First-principles data

r2SCAN gives the (11-20) surface of ordered YP0.8Sb0.2 (No. 166) (8.0 Å film) a density of states within about 0.2 eV of the Fermi level of 0.114 states/eV per atom.